Simulation summary

With HISS+SOC, we obtain for SSc2Te2 in C2/c, No. 15 an energy of mixing from Sc2S3 and Sc2Te3 in the C2/c structure of 68.79 meV/atom.
With HISS, we obtain for ordered In0.5GaAl0.5NP in Pm, No. 6 a volume of 16.1 Å³/atom.
With HSE, we obtain for LuAlO3 in Pmc21 a calculated band gap of 5.98 eV.
With GW (G0W0 from r²SCAN), we obtain for ordered Cd0.75Hg0.25S0.75Te0.25 in R3m, No. 160 a calculated smallest direct gap of 1.172 eV.